{"compound": "clean Cu(111)", "system": "reaction C4H3S* + H2O → thiophene + OH* at a full inhibitor layer of thiophene (bound by thiophene → C4H3S* + ½ H2; 4.7 per nm²), 1.48 nm² surface unit cell, gas-phase pressure of 10 Pa", "method": "transition-state theory on optB88-vdW//r2SCAN+rVV10", "remark": "r2SCAN+rVV10 missed its lab check on layers' densities and losses; a higher saddle may lie on the way; includes a rearrangement of the surface; other bonds change too; the reference surface relaxed to a lower form; the surface rearranged as it relaxed", "Arrhenius Ea of the reaction from the adsorbed state at 250 °C [eV]": 0.80, "log10 k_fwd (k_fwd in s⁻¹, adsorbed reactant) at 250 °C": 3.4}
{"compound": "a-HfO₂ slab with 6.7 surface OH per nm²", "system": "reaction [C4H9S]* + GaMe3 → Me* + [C4H9S]GaMe2 (GaMe3 = trimethylgallium) at a full inhibitor layer of butanethiol (bound by BuSH + OH* → C4H9S* + H2O; 3.3 per nm²), 1.19 nm² periodic slab model", "method": "ωB97M-V//r2SCAN+rVV10", "remark": "not checked against measurements; one patch of a glass that a learned potential made", "overall energy change of reaction from isolated reactants to isolated products [eV]": 0.77}
{"compound": "clean W(110)", "system": "reaction [C7H5O2]* + HfCl4 → Cl* + [C7H5O2]HfCl3* at a full inhibitor layer of benzoic acid (bound by PhCOOH → C7H5O2* + ½ H2; 2.0 per nm²), 1.48 nm² periodic slab model", "method": "optB88-vdW//r2SCAN+rVV10", "remark": "not checked against measurements; a higher saddle may lie on the way; from a constrained structure, not a true saddle; the constraint may raise the top", "saddle-point energy relative to the isolated reactants [eV]": -0.36, "reaction barrier from the adsorbed state [eV]": 0.56}
{"compound": "O-MoH(C₅H₅)₂*-modified a-SiO₂ (4.1 OH per square nanometre), the chemisorbed product of O-H* + MoCp2H2 → O-MoH(C₅H₅)₂* + H₂", "system": "reaction MoH(C5H5)2* + H2 → MoH2(C5H5)2* + H* (with that H on an atom that held the fragment, and then MoC10H12 leaves to the gas), 1.45 nm² periodic slab model", "method": "r2SCAN+rVV10", "remark": "not checked against measurements; one patch of a glass that a learned potential made; the precursor's own reaction is doubtful; the slab has a lower form", "reaction energy from the separated reactants to the adsorbed products [eV]": -0.31, "overall energy change of reaction from isolated reactants to isolated products [eV]": 0.87, "product desorption energy [eV]": 1.19}
{"compound": "Si(100)-(2×1) surface with one NH₂ and one H per dimer and all NH₂ groups aligned on one side of the row", "system": "reaction [C4H9S]* + Ru(tmm)(CO)3 → [C4H9S]Ru(tmm)(CO)2* + CO (Ru(tmm)(CO)3 = tricarbonyl(trimethylenemethane)ruthenium) at a full inhibitor layer of butanethiol (bound by BuSH + NH2* → C4H9S* + NH3; 3.4 per nm²), less one molecule per cell,, 1.18 nm² surface unit cell, gas-phase pressure of 10 Pa", "method": "transition-state theory on optB88-vdW//r2SCAN+rVV10", "remark": "not checked against measurements; an unconfirmed saddle; the separated products may be too high; with estimated vibrations", "log10 of the net turnover frequency in s⁻¹ at 150 °C, neglecting competing reactions": -12.1, "log10 of the net turnover frequency in s⁻¹ at 250 °C, neglecting competing reactions": -9.8, "log10 of the net turnover frequency in s⁻¹ at 350 °C, neglecting competing reactions": -8.2}
{"compound": "clean Ru(0001)", "system": "reaction Ru(EtCp)2 → C14H17Ru* + H* (by C-H scission; Ru(EtCp)2 = bis(ethylcyclopentadienyl)ruthenium) at a full inhibitor layer of benzoic acid (bound by PhCOOH → C7H5O2* + ½ H2; 1.9 per nm²), 1.57 nm² surface unit cell, gas-phase pressure of 10 Pa", "method": "transition-state theory on r2SCAN+rVV10", "remark": "not checked against measurements; assumes that the H is carried off; the inhibitors move aside, over an unknown barrier; with estimated vibrations", "log10 of the net turnover frequency in s⁻¹ at 150 °C, neglecting competing reactions": -6.8, "log10 of the net turnover frequency in s⁻¹ at 250 °C, neglecting competing reactions": -5.8, "log10 of the net turnover frequency in s⁻¹ at 350 °C, neglecting competing reactions": -5.1}
{"compound": "(0001) facet of hexagonal La₂O₃ bearing 10.0 hydroxyl (OH) groups per square nanometer", "system": "reaction [C6H5N]H* + Hf(NMe2)4 → [C6H5N]Hf(NMe2)3* + HNMe2 (Hf(NMe2)4 = tetrakis(dimethylamido)hafnium) at a full inhibitor layer of aniline (bound by aniline + OH* → C6H6N* + H2O; 3.3 per nm²), less one molecule per cell,, 1.20 nm² periodic slab model", "method": "optB88-vdW//r2SCAN+rVV10", "remark": "not checked against measurements; the slab has a lower form; the surface has many forms, and lower ones may exist", "saddle-point energy relative to the isolated reactants [eV]": 0.12, "reaction barrier from the adsorbed state [eV]": 1.28, "reaction energy from the separated reactants to the adsorbed products [eV]": -0.30, "overall energy change of reaction from isolated reactants to isolated products [eV]": -0.23}
{"compound": "CoSi₂(111) (bare, Si-Co-Si termination)", "system": "reaction HfCl4 → HfCl3* + Cl* at a full inhibitor layer of (dimethylamino)trimethylsilane (bound by SiMe3(NMe2) → SiC5H14N* + H*; 2.7 per nm²), 1.10 nm² periodic slab model", "method": "rev-vdW-DF2//r2SCAN+rVV10", "remark": "not checked against measurements; a surface atom is drawn up, over an unknown barrier", "reaction energy from the separated reactants to the adsorbed products [eV]": 0.39}
{"compound": "clean TiN (100) facet", "system": "reaction CHO2* + H2 → HCOOH + H* at a full inhibitor layer of HCOOH (bound by HCOOH → CHO2* + ½ H2; 5.6 per nm²), 1.78 nm² periodic slab model", "method": "r2SCAN+rVV10", "remark": "this method missed its lab check on layers' densities and losses; a higher saddle may lie on the way", "reaction barrier from the adsorbed state [eV]": 1.96, "saddle-point energy relative to the isolated reactants [eV]": 1.88}
{"compound": "a-Al₂O₃ slab with 7.2 surface OH per nm²", "system": "reaction [C8H17O3P]H* + MoO2Cl2 → [C8H17O3P]MoO2Cl* + HCl at a full inhibitor layer of octylphosphonic acid (bound by OctPO3H2 → OctPO3H2*; 4.5 per nm²), 1.11 nm² periodic slab model", "method": "rev-vdW-DF2//r2SCAN+rVV10", "remark": "not checked against measurements; a chelated product may be lower; one patch of a glass that a learned potential made; the reference layer relaxed to a lower form; the slab has a lower form", "overall energy change of reaction from isolated reactants to isolated products [eV]": 1.38}
{"compound": "amorphous WO₃, OH coverage 4.1 nm⁻² (native WOx model)", "system": "reaction O-H* + MoO2Cl2 → O-MoO2Cl* + HCl at a full inhibitor layer of 3-hexyne (bound by hexyne + H* → C6H11*; 2.7 per nm²), 1.46 nm² periodic slab model", "method": "r2SCAN+rVV10", "remark": "not checked against measurements; one patch of a glass that a learned potential made", "reaction energy from the separated reactants to the adsorbed products [eV]": 0.59, "overall energy change of reaction from isolated reactants to isolated products [eV]": 0.89}
{"compound": "clean Mo(110)", "system": "reaction Al(iBu)3 → Al(iBu)2* + iBu* (Al(iBu)3 = triisobutylaluminium) at a full inhibitor layer of butanethiol (bound by BuSH → C4H9S* + ½ H2; 5.9 per nm²), less one molecule per cell,, 1.54 nm² surface unit cell, gas-phase pressure of 10 Pa", "method": "transition-state theory on r2SCAN+rVV10", "remark": "not checked against measurements; a surface atom is drawn up, over an unknown barrier; from a constrained structure, not a true saddle; the final products' energy is unknown; with estimated vibrations", "log10 of the net turnover frequency in s⁻¹ at 150 °C, neglecting competing reactions": -66.4, "log10 of the net turnover frequency in s⁻¹ at 250 °C, neglecting competing reactions": -54.4, "log10 of the net turnover frequency in s⁻¹ at 350 °C, neglecting competing reactions": -46.2}